Computed values

At the HISS level, Ni3Au3Ag2 (#42) (remark: doubtful: the cell isn't fully relaxed) shows an electronic density of states near the Fermi level (within about 0.4 eV) of 0.285 states/eV per atom, a spin polarisation in the vicinity of the Fermi level of 0.14 %, a max. atomic spin moment ms of 1.005 Bohr magnetons and an energy relative to the composition-weighted average of Au3Ag and Ni3Ag in their Pmm2 forms of 48.44 meV atom⁻¹.